Within r²SCAN+D3(BJ), BiSb3S4Te2 (No. 8) is found to have an electron effective mass of 0.50 m_e. LuScO3 (P21/m) was studied in PBEsol, where its electron effective mass equals 1.24 m_e. Within PBEsol+SOC, Ca3Mg2Cu2P4 (No. 164) (remark: doubtful: the gap is so narrow that the bands may be inverted) is found to have an electron effective mass of 0.47 m_e. Within MS2, ordered K0.5Rb0.5NaS (No. 99) is found to have an electron effective mass of 0.32 m_e.